Calculations on the band of the bend of OH bonded to Si (mixed with the motion of the slab's own bonds; Si-O stretch of OH bonded to Si; 2 modes per cell) at the reacting site before the step O-H* + Hf(MeCp)2Me(OMe) → O-Hf(MeCp)2(OMe)* + CH4 on α-cristobalite SiO2(101) with a single-silanol density of 4.9 nm⁻² (simulation cell of 1.6 nm²) with rev-vdW-DF2 (remark: not checked against measurements) yield an infrared intensity (per cell, field normal to the surface) of 11 km/mol.
Calculations on the band of the antisymmetric stretch of H bonded to B and Ge (mixed with the symmetric stretch of H bonded to B and Ge; one mode per cell) at the reacting site after the step B2H6(g) → BH3* + BH3(g) (at the two atoms of one dimer (bare Ge and bare Ge)) on otherwise H-covered Si(001)-2×1, with its top layer of Ge (simulation cell of 2.4 nm²) with r2SCAN+rVV10 (remark: not checked against measurements; this method's intensities are noisy on Si and Ge, and weak ones by twofold or more; the product may have lower forms) yield an infrared intensity (per cell, field normal to the surface) of 8.5 km/mol.
With DFT (PBEsol), we obtain for the band of the bend of OH bonded to Hf and Zn (the lower in wavenumber of 2 such; one mode per cell) at the reacting site after the step O-H* + ZnEt2 → O-ZnEt* + C2H6 on hydroxylated m-HfO2(-111) (2.3 terminal OH and 2.3 μ-OH per nm²) (simulation cell of 1.3 nm²) (remark: not checked against measurements; the product may have lower forms) an infrared intensity (per cell, field normal to the surface) of 18 km/mol.
With DFT (PBEsol), we obtain for the band of the rock of CH3 bonded to Si (mixed with the antisymmetric Si-C stretch of CH3 bonded to Si; the 3rd highest in wavenumber of 3 such; 2 modes per cell) at the reacting site after the step O-H* + SiMe3(NMe2) → O-SiMe3* + HNMe2 on surface-hydroxylated α-Al2O3(0001) with bridge-bonded OH at an areal density of 15.3 nm⁻² (simulation cell of 1.4 nm²) (remark: not checked against measurements; the product may have lower forms) an infrared intensity (per cell, field normal to the surface) of 26 km/mol.
With r2SCAN+rVV10, we obtain for the band of the scissor of NH2 bonded to Si (2 modes per cell) at the reacting site before the step N-H* + SiH3(NiPr2) → N-SiH3* + HNiPr2 on β-Si3N4(0001) with NH2 and NH coverages of 6.0 and 6.0 nm⁻² (simulation cell of 1.5 nm²) (remark: not checked against measurements) an infrared intensity (per cell, field normal to the surface) of 61 km/mol.
With DFT (PBEsol), we obtain for the band of the wag of SiH2 bonded to two Ge (mixed with the bend of SiH bonded to Cl and two Ge; one mode per cell) at the reacting site before the step Cl* + H* → HCl(g) (with both atoms from the first of two neighbouring top atoms that aren't dimerised (SiH-Cl and SiH-H); each site atom also has an outer H) on otherwise H-covered Ge(001)-2×1, with its top layer of Si (simulation cell of 2.6 nm²) (remark: not checked against measurements) an infrared intensity (per cell, field normal to the surface) of 0.0 km/mol.
Calculations on the band of the Mo-N stretch of N bonded to two Al and Mo (one mode per cell) at the reacting site after the step MoO2Cl2 → MoO2Cl* + Cl* on bare AlN(10-10) (0.9 nm² cell) with DFT (PBEsol) (remark: not checked against measurements; the product may have lower forms) yield an infrared intensity (per cell, field normal to the surface) of 150 km/mol.
With DFT (PBEsol), we obtain for the band of the Al-Cl stretch of Cl bonded to Al (one mode per cell) at the reacting site after the step MoOCl4 → MoOCl3* + Cl* on bare (111)-oriented Al (simulation cell of 1.1 nm²) (remark: not checked against measurements; the product may have lower forms) an infrared intensity (per cell, field normal to the surface) of 6.8 km/mol.
With rev-vdW-DF2, we obtain for the band of the Si-H stretch of SiH bonded to two C and Si (one mode per cell) at the reacting site before the step C2H2(g) → C2H2* (at the two atoms of one dimer (bare Si and bare Si)) on otherwise H-covered 3C-SiC(001)-2×1 (simulation cell of 1.5 nm²) (remark: not checked against measurements) an infrared intensity (per cell, field normal to the surface) of 6.8 km/mol.